Task: estimate the r2SCAN result for ordered AlAs₀.₈Sb₀.₂ (space group I4̄m2, no. 119) (remark: without LO-TO splitting).
Answer: ω_max(Γ) 383 cm^-1

Q: What does PBEsol give for Ta₂W₃CN₄ (space group P6̄m2, no. 187) (remark: without LO-TO splitting)?
A: The ω_max(Γ) is 712 cm^-1.

Q: What does rVV10 give for Bi₃GaSe₆ (space group R3m, no. 160) (using the Bi₃InSe₆ cell parameters) (remark: without LO-TO splitting)?
A: The ω_max(Γ) is 180 cm^-1.

Task: estimate the LDA result for SiBr₂Cl (space group C2/m, no. 12) (under 1.5 GPa pressure) (remark: without LO-TO splitting).
Answer: ω_max(Γ) 597 cm^-1

Q: What does PBEsol give for Ca₂ZrSnN₄ (space group P2/m, no. 10) (remark: without LO-TO splitting)?
A: The ω_max(Γ) is 607 cm^-1.

Task: estimate the SevenNet-l3i5 (machine-learned potential) result for MgSnO3 (space group Pnma) (on the lattice of CdSnO3) (remark: without LO-TO splitting).
Answer: ω_max(Γ) 574 cm^-1

Task: estimate the LDA result for Ti₃Cr₂ (space group R3̄m, no. 166) (remark: without LO-TO splitting).
Answer: ω_max(Γ) 293 cm^-1

Q: What does PET-OMat-S (machine-learned potential) give for NaCl-type chromium monocarbide (+0.8% biaxial strain parallel to (110)) (remark: without LO-TO splitting)?
A: The ω_max(Γ) is 414 cm^-1.

Task: estimate the r2SCAN result for SrCoO6Br (space group P312) (remark: without LO-TO splitting).
Answer: ω_max(Γ) 712 cm^-1

Task: estimate the HSE06 result for Sn2GeSi (space group C2) (remark: without LO-TO splitting).
Answer: ω_max(Γ) 441 cm^-1

Q: What does r2SCAN give for Al₅P₂AsN₂ (space group I4̄m2, no. 119) (remark: without LO-TO splitting)?
A: The ω_max(Γ) is 594 cm^-1.

Task: estimate the HSE06 result for ordered Ga₀.₂₅Al₀.₇₅As₀.₇₅Sb₀.₂₅ (space group Cm, no. 8) (-1% biaxial strain parallel to (100)) (remark: without LO-TO splitting).
Answer: ω_max(Γ) 368 cm^-1

Task: estimate the HSE06 result for zinc-blende beryllium sulfide (space group F4̄3m, no. 216) ((110) plane strained biaxially by +2%, remaining dimensions unchanged) (remark: without LO-TO splitting).
Answer: ω_max(Γ) 557 cm^-1

Q: What does PET-OMat-S (machine-learned potential) give for ScTiAl₄ (space group F4̄3m, no. 216) (using the ScHfAl₄ cell parameters) (remark: without LO-TO splitting)?
A: The ω_max(Γ) is 483 cm^-1.

Task: estimate the HSE06 result for RuRhAl (space group Cmcm, no. 63) (using the RuCoAl cell parameters) (remark: without LO-TO splitting).
Answer: ω_max(Γ) 378 cm^-1

Q: What does HISS give for Ti₂TaAl₃ (space group Cmmm, no. 65) (remark: without LO-TO splitting)?
A: The ω_max(Γ) is 340 cm^-1.

Task: estimate the EAM (force field) result for Ag3Pt5 (space group Amm2) (remark: without LO-TO splitting).
Answer: ω_max(Γ) 213 cm^-1

Task: estimate the PBEsol result for MgMnNi4Au2N2 (space group I4/mmm) (remark: not the ground state; without LO-TO splitting).
Answer: ω_max(Γ) 625 cm^-1

Q: What does r2SCAN give for ScCu₂Sn₃ (space group P6/mmm, no. 191) (remark: without LO-TO splitting)?
A: The ω_max(Γ) is 207 cm^-1.

Task: estimate the PET-OMAD-S (machine-learned potential) result for Au₇Pt (space group Fm3̄m, no. 225) (remark: without LO-TO splitting).
Answer: ω_max(Γ) 159 cm^-1

Task: estimate the HISS result for PdAuAgIn (space group I4̄m2, no. 119) (remark: without LO-TO splitting).
Answer: ω_max(Γ) 163 cm^-1

Q: What does r2SCAN give for ordered ZnS₀.₈Te₀.₂ (space group R3m, no. 160) (under 1.5 GPa pressure) (remark: without LO-TO splitting)?
A: The ω_max(Γ) is 348 cm^-1.

Q: What does r2SCAN give for Sc₂Cd (space group Cmcm, no. 63) (using the Sc₂Zn cell parameters) (remark: without LO-TO splitting)?
A: The ω_max(Γ) is 268 cm^-1.

Task: estimate the PBEsol result for Li₃Tl₂Br₅ (space group C2/m, no. 12) (+0.5% biaxial strain parallel to (001)) (remark: without LO-TO splitting).
Answer: ω_max(Γ) 341 cm^-1

Q: What does r2SCAN give for Sr₅MgO₆ (space group C2/m, no. 12) (remark: without LO-TO splitting)?
A: The ω_max(Γ) is 464 cm^-1.

Q: What does HSE06 give for Zr₅In₃ (space group Cmmm, no. 65) (remark: without LO-TO splitting)?
A: The ω_max(Γ) is 202 cm^-1.

Q: What does SevenNet-l3i5 (machine-learned potential) give for Sc2TeS (space group R-3m) (remark: without LO-TO splitting)?
A: The ω_max(Γ) is 311 cm^-1.

Q: What does PBEsol give for KInS (space group Cmcm, no. 63) (remark: without LO-TO splitting)?
A: The ω_max(Γ) is 265 cm^-1.

Task: estimate the EAM (force field) result for Co₂AgAl (space group P3m1, no. 156) (under uniaxial strain of +2% in the [11̄00] direction, other dimensions fixed) (remark: without LO-TO splitting).
Answer: ω_max(Γ) 287 cm^-1

Task: estimate the PBEsol result for Ga₅N₂As₃ (space group Imm2, no. 44) (using the Ga₅N₂P₃ cell parameters) (remark: without LO-TO splitting).
Answer: ω_max(Γ) 589 cm^-1

Task: estimate the HSE06 result for La2CdCuSi2 (space group P-6m2) (remark: without LO-TO splitting).
Answer: ω_max(Γ) 325 cm^-1

Q: What does PET-MAD-S 1.6 (machine-learned potential) give for Al₅P₃BiSb (space group R3m, no. 160) ([11̄00], [0001] shear strain component = +1.8%) (remark: without LO-TO splitting)?
A: The ω_max(Γ) is 449 cm^-1.